C18H14N2O2S2 in P21/c, #14
functional: SevenNet-0+D3(BJ) (machine-learned potential)
B0: 18 GPa

MgHg2SSe2 in Cmc21, #36
functional: PET-MAD-S 1.6 (machine-learned potential)
B0: 49 GPa

Re2Co2Pd2GaAl in P-4m2
functional: DFT (PBEsol)
B0: 232 GPa

strontium lanthanum titanium oxide SrLa2TiO6 in R-3, #148
functional: r2SCAN meta-GGA
B0: 110 GPa

intermetallic Zr4Co2NiZn in R-3m, #166
functional: SevenNet-l3i5 (machine-learned potential)
B0: 137 GPa

LaIr2 in Fd-3m
functional: r2SCAN meta-GGA
B0: 188 GPa

SrCu2GeSb2 in P-3m1
functional: PET-MAD-S 1.6 (machine-learned potential)
B0: 50 GPa

molybdenum cobalt silicide MoCo3Si5 in I-4m2, #119
functional: PET-OMat-S (machine-learned potential)
B0: 166 GPa